First-principles data

The (010) facet of Cs5H4Br (C2/m, #12) (9.1 Å film) was studied in BEEF-vdW, where its ionization potential equals 3.5 eV.
Br substituting for O (next to 2 Cu) in Ba2CuO3 (Immm) (1 in 15) was studied in TASK, where its density of states within about 0.4 eV of the Fermi level equals 0.098 states/eV per atom.
Within DFT-PBEsol, Mn2CrSrF8 (Cmmm, #65) (remark: not the ground state) is found to have an energy of formation of -2.6 eV per atom.
A neutral oxygen-site vacancy (V_O) (site 1 of 2) in RhIrLa2P2O2 (P-4m2, #115) (32-atom cell) was studied in DFT-HSE06, where its density of states within about 0.4 eV of the Fermi level equals 0.367 states/eV per atom.